According to r²SCAN+rVV10, 119Sn Mössbauer spectroscopy of Cs2SnNb6Cl18 in R-3 has an isomer shift against CaSnO3 or SnO2 (Sn) of 4.32 mm/s, a quadrupole splitting (Sn) of 0.05 mm/s, a field gradient Vzz (Sn) of -0.63 ×10²¹ V/m² and a field gradient's asymmetry (Sn) of 0.00.

According to r²SCAN+rVV10, the 119Sn Mössbauer spectrum of AgBi2SnSe4 in P2/m has an isomer shift against CaSnO3 or SnO2 (Sn) of 3.49 mm/s, a quadrupole splitting (Sn) of 0.31 mm/s, a field gradient Vzz (Sn) of -3.58 ×10²¹ V/m² and a field gradient's asymmetry (Sn) of 0.44.

At the r2SCAN meta-GGA level, 119Sn Mössbauer spectroscopy of Y2Pd4InSn in P-3m1 shows an isomer shift against CaSnO3 or SnO2 (Sn) of 1.64 mm/s, a quadrupole splitting (Sn) of -1.19 mm/s, a field gradient Vzz (Sn) of 14.4 ×10²¹ V/m² and a field gradient's asymmetry (Sn) of 0.00.

According to r2SCAN meta-GGA, the 119Sn Mössbauer spectrum of Gd2SnS5 in Pbam has an isomer shift against CaSnO3 or SnO2 (Sn) of 1.22 mm/s, a quadrupole splitting (Sn) of -0.25 mm/s, a field gradient Vzz (Sn) of 2.82 ×10²¹ V/m² and a field gradient's asymmetry (Sn) of 0.74.

At the r2SCAN meta-GGA level, the 119Sn Mössbauer spectrum of CaBi2SnO6 in R3 shows an isomer shift against CaSnO3 or SnO2 (Sn) of 0.22 mm/s, a quadrupole splitting (Sn) of -0.26 mm/s, a field gradient Vzz (Sn) of 3.13 ×10²¹ V/m² and a field gradient's asymmetry (Sn) of 0.00.

At the r²SCAN+rVV10 level, 119Sn Mössbauer spectroscopy of SnGe2Te3 in P-3m1 shows an isomer shift against CaSnO3 or SnO2 (Sn) of 3.40 mm/s, a quadrupole splitting (Sn) of 0.07 mm/s, a field gradient Vzz (Sn) of -0.85 ×10²¹ V/m² and a field gradient's asymmetry (Sn) of 0.00.

According to r2SCAN meta-GGA, 119Sn Mössbauer spectroscopy of CaAu8Sn2 in Immm has an isomer shift against CaSnO3 or SnO2 (Sn) of 2.60 mm/s, a quadrupole splitting (Sn) of -0.41 mm/s, a field gradient Vzz (Sn) of 4.76 ×10²¹ V/m² and a field gradient's asymmetry (Sn) of 0.44.

At the r²SCAN+rVV10 level, 119Sn Mössbauer spectroscopy of Na2CeSnSe4 in P2/m shows an isomer shift against CaSnO3 or SnO2 (Sn) of 3.07 mm/s, a quadrupole splitting (Sn) of 0.09 mm/s, a field gradient Vzz (Sn) of 0.94 ×10²¹ V/m² and a field gradient's asymmetry (Sn) of 0.97.

At the r²SCAN+rVV10 level, the 119Sn Mössbauer spectrum of C2H8I3NSn in Pna21 shows an isomer shift against CaSnO3 or SnO2 (Sn) of 3.86 mm/s, a quadrupole splitting (Sn) of 0.26 mm/s, a field gradient Vzz (Sn) of -3.16 ×10²¹ V/m² and a field gradient's asymmetry (Sn) of 0.06.

According to r2SCAN meta-GGA, the 119Sn Mössbauer spectrum of Cu2ZnSnSe3S in Cm has an isomer shift against CaSnO3 or SnO2 (Sn) of 1.85 mm/s, a quadrupole splitting (Sn) of -0.17 mm/s, a field gradient Vzz (Sn) of 1.87 ×10²¹ V/m² and a field gradient's asymmetry (Sn) of 0.70.

According to r2SCAN meta-GGA, 119Sn Mössbauer spectroscopy of Gd3CuSnS7 in P63 has an isomer shift against CaSnO3 or SnO2 (Sn) of 1.36 mm/s, a quadrupole splitting (Sn) of 0.24 mm/s, a field gradient Vzz (Sn) of -2.87 ×10²¹ V/m² and a field gradient's asymmetry (Sn) of 0.00.

According to r²SCAN+rVV10, the 119Sn Mössbauer spectrum of SnCl4·2H2O in Pbcn has an isomer shift against CaSnO3 or SnO2 (Sn) of 0.51 mm/s, a quadrupole splitting (Sn) of 1.14 mm/s, a field gradient Vzz (Sn) of -13.7 ×10²¹ V/m² and a field gradient's asymmetry (Sn) of 0.14.